First-principles data

Q: What does HSE06 ΔSCF on r2SCAN geometries give for a pair made of Si-site Sc and Si-site Ti in 4H-SiC (4H polytype, charge -1, on the Si site with 4 C at 1.88 to 1.89 Å, atom: Sc with 4 C at 2.10 to 2.14 Å, part of the defect) (remark: such values missed their lab check, which had only other elements)?
A: The Sc 2p XPS chemical shift vs. Sc on the Si site (q = -1) is 0.07 eV.